{"formula": "cubic BAs", "sg": "F-43m", "case": "carbon on the boron site (C_B), net charge +1 e", "xc": "r²SCAN", "distance between C and its 4 nearest As neighbours [angstrom]": 2.05, "stretching force constant between carbon and each of its 4 nearest arsenic atoms [eV/Å²]": 6.1}